DFT-PBEsol run on In3Al3Sb2As4 (space group P3m1), (11-20) in-plane biaxial strain of -3%, no out-of-plane cell relaxation finished: calculated smallest direct gap = 0.308 eV